DFT results

Ti8C2N3 (C2/m) / DFT (r2SCAN) / elongation ratio of the Wulff shape: 1.03 / flatness of the Wulff construction: 1.052 / proportion of the equilibrium particle surface occupied by the dominant facet type: 59 % / weighted surface energy γ̄ (Wulff shape): 1.99 J m-2 / formation energy E_f of 5 nm NPs: -1.112 eV/atom / equilibrium crystal shape (ECS) sphericity Ψ: 0.83
TlSb (thallium antimonide) (C2/m) / r2SCAN+rVV10 / elongation ratio of the Wulff shape: 1.11 / flatness of the Wulff construction: 1.36 / proportion of the equilibrium particle surface occupied by the dominant facet type: 25 % / weighted surface energy γ̄ (Wulff shape): 0.376 J m-2 / formation energy E_f of 5 nm NPs: 0.104 eV/atom / equilibrium crystal shape (ECS) sphericity Ψ: 0.92